Computed values

Compound & Symmetry & Case & Theory & VBM depth below vacuum [eV] \\
\hline
(11-20)-oriented rhombohedral Zn2In2O5 surface & R3m & 3.4 Å slab & r²SCAN & 5.87 \\